Calculated properties

SrIn2NpF8 in Pmmm / r²SCAN / sizes of spin moments (with spin-orbit coupling, Np): 2.50 μB / net spin moment (with spin-orbit coupling): 2.88 μB per formula unit
MnAuAsO in P4/nmm / r²SCAN / sizes of spin moments (with spin-orbit coupling, Mn): 3.71 μB / sizes of spin moments (with spin-orbit coupling, As): 0.14 μB
cesium rubidium tungsten chloride (CsRb$_{2}$WCl$_{8}$) in P$\bar{1}$ / r2SCAN+U+rVV10 / sizes of spin moments (with spin-orbit coupling, W): 0.62 μB
potassium plutonium oxide (K$_{3}$PuO$_{4}$) in Cmmm / r²SCAN / sizes of spin moments (with spin-orbit coupling, Pu): 2.49 μB